First-principles data

We ran rev-vdW-DF2 on OH adsorbed on Co/Si-terminated CoSi(100) and found that its net Bader charge on the adsorbate is -0.77 e, its work function change on adsorption (one adsorbate per 1.17 nm²) is -0.10 eV and its highest harmonic wavenumber of the adsorbate is 3595 cm-1.
When the reaction SiClN(C(CH3)(NCH3))(CH3)* → Me-amd* + SiCl* on Ru/Si-terminated CsCl-type RuSi(110) (Me-amd: N,N'-dimethylacetamidinate) is calculated with rev-vdW-DF2 (remark: not checked against measurements), the reaction energy (each species adsorbed separately) is 0.26 eV.
We ran r2SCAN on Zn on Y's site in YAl3N4 (Cm) (an ordered alloy) and found that its distance from the Zn atom to its nearest neighbour, N (charge +1) is 1.92 Å and its displacement of the Zn atom from the lattice site (charge +1) is 0.49 Å.
We ran ωB97M-V/SMD//B3LYP-D4 on Hf silicate Hf-O scission by H2O2(aq) (cluster model HfF3-OSi(OH)3, no O-O scission) (pathway with the entering group first bound to the metal, at 1 M etchant with 3 more explicit waters) (remark: this method missed its lab check; the metal has fewer neighbors than in many solids, so may react far more easily than its film; the metal may hold too few waters; ωB97M-V's barriers on metals are below measured ones; forms with a further bridge, which can be much lower, were left out) and found that its Gibbs energy barrier at 25 °C (largest rise from the reactants or any minimum reached first) is 60.3 kJ/mol and its log10 of the Eyring rate per bond in s⁻¹ (25 °C, 1 mol/L of etchant) is 2.2.
When the gas-phase reaction Si(NEtMe)4 + NH3 → Si(NH2)(NEtMe)3 + HNEtMe is calculated with ωB97M-V//PBE0-D3(BJ) (remark: not checked against measurements; the barrier from the reactants' complex may be much higher), the activation enthalpy at 298 K (one step, from separated reactants) is 167.1 kJ/mol, the Gibbs energy of activation at 298 K and 1 bar (one step, from separated reactants) is 221 kJ/mol, the Gibbs energy of activation at 500 K and 1 bar (one step, from separated reactants) is 256 kJ/mol and the Gibbs energy of activation at 700 K and 1 bar (one step, from separated reactants) is 290 kJ/mol.
We ran DD-r2SCAN on tin at the zinc position in zinc-blende ZnS (#216) (μ_tot(q = +1) = 1 μB, μ_tot(q = 0) = 0 μB) (remark: such values missed their lab check) and found that its emission width at 0 K (electron capture at charge +1) is 0.22 eV and its emission width at 0 K (hole capture at charge 0) is 0.24 eV.
When scandium digermanide (#63) (single-crystalline, (101) top surface, I ∥ [10-1], specularity parameter p = 0 at all surfaces) is calculated with r2SCAN + a Boltzmann size-effect model (remark: not checked against measurements; its bulk resistivity comes from a calculation that missed its lab check), the thin-film resistivity at 295 K (5 nm thick) is 25.3 μΩ cm, the thin-film resistivity at 295 K (10 nm thick) is 20.8 μΩ cm and the thin-film resistivity at 295 K (20 nm thick) is 18.5 μΩ cm.
We ran HISS on interstitial O in amorphous InGaZnO4 of low density (5.24 g/cm³) (at a site where it rests at charge 0 as a peroxide ion, with O bonded to Ga at 1.93 Å, In at 2.14 Å, and O bonded to In at 2.24 Å, Zn at 2.31 Å, In at 2.31 Å) (remark: a learned potential made the glass; not checked against measurements, and a related check on crystals missed; one site in one model) and found that its transition level below conduction band (0/-2) is 1.08 eV and its transition level above valence band (0/-2) is 2.20 eV.